First-principles data

Within ωB97M-V/SMD//B3LYP-D4, Si-Si bond oxidation by H$_2$O$_2$ in water (silicon cluster model Si(SiH$_3$)F$_2$-SiH$_3$) (1 further explicit water, etchant at 1 mol/L, multistep oxidation) (remark: this method missed its lab check; a structure keeps a stray imaginary mode) is found to have an electronic energy of the third transition state relative to the separated reactants (Si-O forms, Si-Si breaks, O-O breaks and H transfer) of 22.8 kJ/mol.